Calculated properties

We ran r2SCAN meta-GGA on La3PdGe2 in Pnma, orthorhombic and found that its electrons per atom (filled shells, La 5d) is 2.0, its band centre from the Fermi level (filled shells, La 5d) is -1.93 eV, its electrons per atom (filled shells, La 4f) is 0.2, its band centre from the Fermi level (filled shells, La 4f) is -1.50 eV, its electrons per atom (filled shells, Pd 4d) is 9.2 and its band centre from the Fermi level (filled shells, Pd 4d) is -3.58 eV.